First-principles data

Formula  Symmetry  System  Method  Remark  Result
Al3CoGe2Sc3  P-62m  +0.5% (10-10) biaxial strain  PBEsol  without LO-TO splitting  highest optical phonon frequency at Γ 386 1/cm
Hf5TiS6  P-62m  +2% biaxial strain in the (0001) plane, other dimensions held  LDA  -  theoretical E_gap 0.0 eV
GaSb  R-3m  -1% axial strain in the [0001] direction  r2SCAN  -  energy relative to the unstrained structure 0.923 meV/atom; uniaxial normal stress (compression negative) -1.022 GPa
Ge2La2Se  R-3m  -  r2SCAN  -  V/N 26 Å3/atom
BaPbTi2O6  Pmm2  -  r2SCAN  -  E_form -3.0 eV per atom
CdHgMgSe3  Cm  -  PBEsol  -  lowest Γ-point phonon frequency excluding acoustic modes (imaginary reported as negative) 30.08 1/cm
CrZr5  P4/mmm  -  OFR2  -  DOS within ~0.2 eV of EF 1.365 states/eV per atom; spin polarization near EF -21.49 %; maximum site-projected spin moment 2.432 Bohr magnetons
C4La4OS3  Cm  -  RS-DDH+SOC  -  theoretical E_gap 3.3 eV
InScAl3N5  R3m  -1.2% uniaxial strain along [0001]  r2SCAN  -  ε(0) 10
Zr2TiPtSi4  Pm  on the lattice of Zr2TiNiSi4  AM05  doubtful: the average over energy may be far from the value at the Fermi level itself, and can even change the other way  DOS within ~0.2 eV of EF 0.423 states/eV per atom
PdSb2Sn  Cmmm  -  r2SCAN+SOC  -  V/N 25 Å3/atom
AsGa3Sb2  P3m1  P = 8 GPa  PBEsol  -  DOS within ~0.2 eV of EF 0.026 states/eV per atom
LaO5Pd2Y  Pm  -  SevenNet-0 (machine-learned potential)  -  E_form -2.2 eV per atom
CaAlPO  P63mc  -  PBEsol  -  compression modulus 81 GPa
Au3Mo  R-3m  in the MoPd3 lattice  HSE06  without LO-TO splitting  highest optical phonon frequency at Γ 258 1/cm
Pd3PtPb4  Pm  on the lattice of Pd3PtSn4  HSE12s+SOC  -  theoretical E_gap 0.0 eV